DFT results

According to r2SCAN+SOC, Ir₄CuAuZn₆ (P2/m) has a volume of 13.7 Å³ per atom.
At the DFT-r2SCAN level, Hf₃Ga₂ (P4/mbm) (+3% biaxial strain in the (001) plane) (remark: doubtful) shows an energy relative to the unstrained cell of 6.935 meV/atom.
According to MACE-MPA-0 (machine-learned potential), VCrAs₂ (Pmc2₁) has a shear modulus (Hill average) of 71.78 GPa, a Young's modulus (Hill average) of 170.7 GPa, a Poisson's ratio (Hill average) of 0.189, a longitudinal speed of sound in a polycrystal of 5.197 km/s, a transverse speed of sound in a polycrystal of 3.217 km/s and an elastic Debye temperature of 427.0 K.
According to DFT-PBEsol, IrCo₆Ni₅ (Cmmm) has a lowest optical phonon at the zone centre (negative if imaginary) of 134.1 cm⁻¹.
According to PET-OMAD-S (machine-learned potential), Li2AlGaSe2Te2 (P1) has a lowest optical phonon at the zone centre (negative if imaginary) of 34.44 cm⁻¹.
At the DFT-HSE06 level, Ag2TiS3 (Cc) shows a theoretical smallest direct gap of 2.083 eV.
At the PBEsol+D3 level, famatinite Cu3SbS4 (I-42m) (-0.5% uniaxial strain along [001]) shows a density of states within about 0.2 eV of the Fermi level of 0.207 states/eV per atom.
At the rVV10 level, C₁₁H₂₄Cl₆In₂Te₂ (P1̄) shows a hole mass (harmonic mean over directions) of 3.149 m_e, a shear modulus (Hill average) of 4.08 GPa, a Young's modulus (Hill average) of 10.85 GPa and a Poisson's ratio (Hill average) of 0.330.